{"compound": "Cs3Ag3Sb2", "space_group": "R-3m", "method": "OFR2", "enthalpy of formation [eV atom⁻¹]": -0.38}
{"compound": "Ca2AuO2Br", "space_group": "R-3m", "system": "-1.5% (0001) biaxial strain", "method": "r2SCAN meta-GGA", "lowest optical-branch frequency at the BZ center (negative for an imaginary mode) [cm^-1]": 72.60, "⟨ε∞⟩": 4.096, "isotropically averaged refractive index n(λ → ∞)": 2.024, "signed birefringence (nε − nω)": -0.052}
{"compound": "NbGe2", "space_group": "I4/mmm", "method": "PET-OMat-S (machine-learned potential)", "elastic constant C44 [GPa]": 116.0, "isotropic Poisson ratio (VRH)": 0.237, "longitudinal acoustic velocity (polycrystalline average) [km/s]": 5.435, "isotropic aggregate VS [km/s]": 3.192, "elastic Debye temperature θD [K]": 412.3}
{"compound": "La6MnZnN2", "space_group": "I4/mmm", "method": "DFT-LDA", "density of electronic states g(E) within roughly 0.4 eV on either side of the Fermi level [states/eV per atom]": 0.973, "electron spin polarization in an energy window around EF [%]": -13.05, "largest atomic spin magnetic moment [μ_B]": 3.039}
{"compound": "LiAuMoSe4", "space_group": "I-4", "method": "HSE06 hybrid DFT", "calculated Eg^dir [eV]": 0.567}
{"compound": "Ca5B3O9F", "space_group": "Cm", "system": "+1.5% strain along the [010] axis, no transverse cell relaxation", "method": "PBEsol+D3(BJ)", "calculated VBM–CBM gap [eV]": 4.15}
{"compound": "CaInLaGa", "space_group": "F-43m", "method": "PET-OMat-S (machine-learned potential)", "enthalpy of formation [eV atom⁻¹]": -0.49}
{"compound": "W2Ru3Ir3", "space_group": "P-6m2", "method": "HSE06 hybrid DFT", "average volume per atom [A^3/atom]": 14.0}
{"compound": "LaMn2Ge2N", "space_group": "Cmmm", "method": "optB86b-vdW", "remark": "doubtful: it includes the strain energy of another functional's geometry", "enthalpy of formation [eV atom⁻¹]": -0.61}
{"compound": "CdHg2Te2Se", "space_group": "Cmc21", "method": "Stillinger-Weber (force field)", "polycrystalline shear modulus in the Voigt-Reuss-Hill approximation [GPa]": 18.11, "VRH-averaged elastic modulus E [GPa]": 47.97, "maximum zone-centre vibrational frequency of the computational cell [cm^-1]": 233.7, "isotropic Poisson ratio (VRH)": 0.325, "longitudinal acoustic velocity (polycrystalline average) [km/s]": 3.068, "isotropic aggregate VS [km/s]": 1.564}
{"compound": "BeHg6Te7", "space_group": "R3m", "method": "rev-vdW-DF2", "remark": "doubtful: it includes the strain energy of another functional's geometry", "enthalpy of formation [eV atom⁻¹]": -0.07}
{"compound": "CsRbBr2F2", "space_group": "I4mm", "method": "DFT (PBEsol)", "static dielectric constant κ": 9.5}
{"compound": "Cu2AlBSe4", "space_group": "I-4", "system": "+3% strain along the [001] axis, no transverse cell relaxation", "method": "r2SCAN meta-GGA", "remark": "without LO-TO splitting", "highest optical phonon frequency at Γ [cm^-1]": 517}
{"compound": "HfZr5Rh4Cu2", "space_group": "I4mm", "system": "+4.5% equibiaxial strain in (110), other strain components zero", "method": "DFT-LDA", "density of electronic states g(E) within roughly 0.4 eV on either side of the Fermi level [states/eV per atom]": 0.960}
{"compound": "Mn3ZnS2Te2", "space_group": "Pm", "method": "HSE06 hybrid DFT", "enthalpy of formation [eV atom⁻¹]": -0.89}
{"compound": "V2NP", "space_group": "P63/mmc", "method": "PET-OMAD-S (machine-learned potential)", "elastic constant C44 [GPa]": 167.4, "isotropic Poisson ratio (VRH)": 0.280, "longitudinal acoustic velocity (polycrystalline average) [km/s]": 8.138, "isotropic aggregate VS [km/s]": 4.500, "elastic Debye temperature θD [K]": 678.5}
{"compound": "Zn2SiSeS3", "space_group": "P1", "method": "r2SCAN meta-GGA", "average volume per atom [A^3/atom]": 20.8}
{"compound": "CuBr3", "space_group": "C2/m", "method": "r²SCAN+D3(BJ)", "remark": "doubtful: the cells may differ in a second way, such as a distortion that only some of them made, so their differences needn't come from the stated change; without LO-TO splitting", "highest optical phonon frequency at Γ [cm^-1]": 250}
{"compound": "palmierite-type Ba3Nb2O8", "space_group": "R-3m", "system": "-3% biaxial strain in the (10-10) plane", "method": "SevenNet-0 (machine-learned potential)", "strain energy per atom [meV per atom]": 13.70, "⟨σ∥⟩ (tension positive) [GPa]": -4.095}
{"compound": "Al3PSb2", "space_group": "I-4m2", "system": "at 6 GPa", "method": "r2SCAN meta-GGA", "lowest optical-branch frequency at the BZ center (negative for an imaginary mode) [cm^-1]": 54.69}
{"compound": "Ta2WSiC4", "space_group": "P3m1", "system": "-1.6% (0001) biaxial strain", "method": "MACE-MPA-0 (machine-learned potential)", "remark": "without LO-TO splitting", "highest optical phonon frequency at Γ [cm^-1]": 604}
{"compound": "CsIrTe2", "space_group": "R-3m", "system": "+2.25% uniaxial strain along [0001]", "method": "r2SCAN meta-GGA", "lowest optical-branch frequency at the BZ center (negative for an imaginary mode) [cm^-1]": 45.78, "⟨ε∞⟩": 10.71, "isotropically averaged refractive index n(λ → ∞)": 3.273}
{"compound": "TiAg5", "space_group": "P4/mmm", "method": "DFT-LDA", "enthalpy of formation [eV atom⁻¹]": 0.01}
{"compound": "Zr6Ta3Ir2Rh", "space_group": "Cmmm", "system": "+2.25% equibiaxial strain in (100), other strain components zero", "method": "PET-OMAD-S (machine-learned potential)", "lowest optical-branch frequency at the BZ center (negative for an imaginary mode) [cm^-1]": 38.54}